Computed values

When gaseous TaOBr2 (name: dibromooxotantalum) is calculated with ωB97M-V//ωB97X-D3(BJ) (remark: not checked against measurements), the IP_vert is 8.98 eV, the adiabatic ionization energy is 8.56 eV, the EA_v is 1.93 eV, the adiabatic electron affinity (AEA) is 1.99 eV and the vertical detachment energy of the anion is 2.10 eV.